Calculated properties

According to DFT (r2SCAN), Ba2Ru3O9(OH) [P212121, No. 19] has a density of states effective mass for electrons of 3.4 m₀, a 300 K effective density of conduction-band states N_C of 1.6e+20 per cm³, an energy distance to the next-lowest conduction band with the same spin orientation of 0.00 eV, an opposite-spin CB edge relative to the overall CB minimum of 0.21 eV, an effective mass (holes) of 11 m₀ and a density-of-states mass m_d* for holes of 9.9 m₀.